DFT results

HSE06 ΔSCF on r²SCAN+rVV10 geometries run on surface-fluorinated (-111)-oriented monoclinic HfO2 (fluorine areal density 18.3 nm⁻²), surface Hf atom (bonded to 4 F and 4 O; 2.3 Å below the adsorbate-free surface's top heavy atom) beside intact adsorbed AlMe2Cl, coverage 0.76 per nm² (remark: its lab check passed, but had no case like this; the surface is metastable, as it has a lower form; a bond of the surface opens; less sure, as electrons probably drifted into a level that the hole pulls down; less sure for a transition metal in a compound) finished: ΔE_B(Hf 4f7/2) relative to the substrate line = 1.24 eV